Calculated properties

At the r2SCAN+rVV10 level, Ir8As8Te3Se5 (R3) shows a density of 10.94 g/cm³, an energy above competing phases of 28 meV/atom and a cohesive energy of 4.96 eV/atom. At the r2SCAN level, Cu4Ge (I4/m) shows a density of 8.92 g/cm³, an energy above competing phases of 20 meV/atom, a cohesive energy of 3.87 eV/atom and a states at Fermi level of 0.25 per eV per atom.